Simulation summary

Bi₂O₃ (space group R3) / DD-RSH-CAM with spin-orbit coupling / offset of the lowest direct gap above the band gap calculated with DD-RSH-CAM 0.09 eV
MgCN2 (space group Pnma) / DD-RSH-CAM / offset of the lowest direct gap above the band gap calculated with DD-RSH-CAM 0.00 eV
LaF₃ (space group Pnma) / DD-RSH-CAM with spin-orbit coupling / offset of the lowest direct gap above the band gap calculated with DD-RSH-CAM 0.00 eV
SrO2 (space group P1) / DD-RSH-CAM with spin-orbit coupling / offset of the lowest direct gap above the band gap calculated with DD-RSH-CAM 0.14 eV
α-LiErO₂ / DD-RSH-CAM (remark: 4f levels left out) / offset of the lowest direct gap above the band gap calculated with DD-RSH-CAM 0.03 eV
MgS (space group P42/mmc) / DD-RSH-CAM / offset of the lowest direct gap above the band gap calculated with DD-RSH-CAM 0.20 eV
AlPO₄ (space group Cm) / DD-RSH-CAM / offset of the lowest direct gap above the band gap calculated with DD-RSH-CAM 0.48 eV
Zn₂Ti₃O₈ (space group P2₁/c) / DD-RSH-CAM with spin-orbit coupling / offset of the lowest direct gap above the band gap calculated with DD-RSH-CAM 0.03 eV
NbPO₅ (space group C2/c) / DD-RSH-CAM with spin-orbit coupling / offset of the lowest direct gap above the band gap calculated with DD-RSH-CAM 0.01 eV
Ba₃Pb₂(BO₃)₃Cl (space group C222₁) / DD-RSH-CAM with spin-orbit coupling / offset of the lowest direct gap above the band gap calculated with DD-RSH-CAM 0.02 eV
Ba₅(BO₃)₃Br (space group C222₁) / DD-RSH-CAM with spin-orbit coupling / offset of the lowest direct gap above the band gap calculated with DD-RSH-CAM 0.08 eV
Si₂O₃NH (space group R3m) / DD-RSH-CAM / offset of the lowest direct gap above the band gap calculated with DD-RSH-CAM 0.20 eV